Computed values

Q: What does DFT-r2SCAN give for an In atom (with a share of the trapped electrons; neighbours O at 2.14, 2.21, 2.23 and 2.29 Å; nearest metal Zn at 2.57 Å; 1.68 Å from the defect) at an O vacancy (charge 0; the missing O was bonded to 3 In and 1 Zn; nearest metals In at 1.7 Å, Zn at 2.0 Å, In at 2.5 Å, In at 2.9 Å and In at 2.9 Å) in underdense amorphous InGaZnO4 of density 5.53 g/cm³ (remark: not checked against measurements; a learned potential made the glass; with the core hole its sign may differ)?
A: The initial-state In 1s core-level shift (CLS) from the mean In binding energy in the defect-free film is -0.04 eV and the defect-induced initial-state shift in the In 1s binding energy of the same atom is -0.16 eV.